Calculated properties

According to DFT-r2SCAN, LiEuP3O9 in P-1 has an electron density of states mass of 0.33 m_e, an effective density of conduction states at 300 K of 4.8e+18 per cm³, a distance to the next conduction band of its spin of 1.43 eV, a distance to the conduction bottom of the other spin of 0.14 eV, a hole density of states mass of 48 m_e and an effective density of valence states at 300 K of 8.5e+21 per cm³.
At the r²SCAN+rVV10 level, K₂PbThTe₄ in P2/m, monoclinic shows an electron density of states mass of 1.4 m_e, an effective density of conduction states at 300 K of 4e+19 per cm³, a distance to the next conduction band of 0.59 eV, a hole mass of 1.2 m_e, a hole density of states mass of 1.5 m_e and an effective density of valence states at 300 K of 4.4e+19 per cm³.
According to r²SCAN+rVV10, Rb₂LiRuCl₆ in P-3m1, trigonal has an electron density of states mass of 9.8 m_e, an effective density of conduction states at 300 K of 7.6e+20 per cm³, a distance to the next conduction band of its spin of 1.27 eV, a hole mass of 6.2 m_e, a hole density of states mass of 5.5 m_e and an effective density of valence states at 300 K of 3.3e+20 per cm³.
At the r²SCAN+rVV10 level, Y3InTe6 in Cmc21 shows an electron density of states mass of 1.2 m_e, an effective density of conduction states at 300 K of 3.3e+19 per cm³, a distance to the next conduction band of 0.13 eV, a hole mass of 0.46 m_e, a hole density of states mass of 1.1 m_e and an effective density of valence states at 300 K of 3.1e+19 per cm³.
According to DFT-r2SCAN, Yb₂Ge₂O₇ in Fd-3m, cubic has an electron density of states mass of 6.6 m_e, an effective density of conduction states at 300 K of 4.2e+20 per cm³, a distance to the next conduction band of its spin of 0.03 eV, a distance to the conduction bottom of the other spin of 2.97 eV, a hole mass of 24 m_e and a hole density of states mass of 15 m_e.
According to DFT-r2SCAN, Li2TiS3 in C2/m has an electron density of states mass of 1.7 m_e, an effective density of conduction states at 300 K of 5.7e+19 per cm³, a distance to the next conduction band of 0.06 eV, a hole mass of 0.63 m_e, a hole density of states mass of 1.2 m_e and an effective density of valence states at 300 K of 3.3e+19 per cm³.
According to r²SCAN+rVV10, SbAs₃Se₆ in P2₁/m, monoclinic has an electron density of states mass of 0.58 m_e, an effective density of conduction states at 300 K of 1.1e+19 per cm³, a distance to the next conduction band of 0.21 eV, a hole mass of 0.68 m_e, a hole density of states mass of 1.5 m_e and an effective density of valence states at 300 K of 4.6e+19 per cm³.
According to r²SCAN+rVV10, AgCuIn₂Te₂Se₂ in C2, monoclinic has an electron density of states mass of 0.044 m_e, an effective density of conduction states at 300 K of 2.3e+17 per cm³, a distance to the next conduction band of 1.70 eV, a hole mass of 0.67 m_e, a hole density of states mass of 1.1 m_e and an effective density of valence states at 300 K of 3e+19 per cm³.
At the DFT-r2SCAN level, SrP6N12H4 in Fmm2 shows an electron density of states mass of 0.87 m_e, an effective density of conduction states at 300 K of 2e+19 per cm³, a distance to the next conduction band of 0.19 eV, a hole mass of 4.6 m_e, a hole density of states mass of 6.7 m_e and an effective density of valence states at 300 K of 4.3e+20 per cm³.
At the DFT-r2SCAN level, K2PbBi2O6 in C2/m shows an electron density of states mass of 0.77 m_e, an effective density of conduction states at 300 K of 1.7e+19 per cm³, a distance to the next conduction band of 0.58 eV, a hole mass of 3.3 m_e, a hole density of states mass of 6.9 m_e and an effective density of valence states at 300 K of 4.5e+20 per cm³.
According to DFT-r2SCAN, In₂Cr₂TiS₆ in C2/m, monoclinic has an electron density of states mass of 4.5 m_e, an effective density of conduction states at 300 K of 2.4e+20 per cm³, a distance to the next conduction band of its spin of 0.00 eV, a hole mass of 0.39 m_e, a hole density of states mass of 0.62 m_e and an effective density of valence states at 300 K of 1.2e+19 per cm³.
At the r²SCAN+U level, Ba₂SmMoO₆ in P-1, triclinic shows an electron density of states mass of 1.9 m_e, an effective density of conduction states at 300 K of 6.4e+19 per cm³, a distance to the next conduction band of its spin of 0.19 eV, a hole mass of 5.0 m_e, a hole density of states mass of 8.7 m_e and an effective density of valence states at 300 K of 6.4e+20 per cm³.
According to DFT-r2SCAN, LiIrAg2H6 in P-3m1 has an electron density of states mass of 1.1 m_e, an effective density of conduction states at 300 K of 2.9e+19 per cm³, a distance to the next conduction band of 1.29 eV, a hole mass of 0.75 m_e, a hole density of states mass of 1.3 m_e and an effective density of valence states at 300 K of 3.5e+19 per cm³.
At the DFT-r2SCAN level, LiSrP₃O₉ in P-1, triclinic shows an electron density of states mass of 0.53 m_e, an effective density of conduction states at 300 K of 9.8e+18 per cm³, a distance to the next conduction band of 1.74 eV, a hole mass of 12 m_e, a hole density of states mass of 12 m_e and an effective density of valence states at 300 K of 1e+21 per cm³.
At the DFT-r2SCAN level, NaAlOS in Pmc2₁, orthorhombic shows an electron density of states mass of 0.36 m_e, an effective density of conduction states at 300 K of 5.3e+18 per cm³, a distance to the next conduction band of 1.32 eV, a hole mass of 1.9 m_e, a hole density of states mass of 3.5 m_e and an effective density of valence states at 300 K of 1.6e+20 per cm³.
According to DFT-r2SCAN, BaY₂ZnO₅ in Pnma, orthorhombic has an electron density of states mass of 1.3 m_e, an effective density of conduction states at 300 K of 3.6e+19 per cm³, a distance to the next conduction band of 0.00 eV, a hole mass of 1.1 m_e, a hole density of states mass of 1.8 m_e and an effective density of valence states at 300 K of 6e+19 per cm³.